{"formula": "bare (110) surface of GaSb", "case": "etch step *Ga + *SbH2 + HBr(g) → *Ga-Br + SbH3(g) (HBr turning SbH2 into SbH3; once the site has reacted with 2 HBr), 1.58 nm² cell", "xc": "HSE06-D3(BJ)//r2SCAN+rVV10", "remark": "not checked against measurements; a higher saddle may lie on the way; the barrier may be largely the molecule's release from another site; the saddle covers only a later part of the step; the saddle covers only part of the step", "reverse barrier (from the adsorbed products) [eV]": 0.33}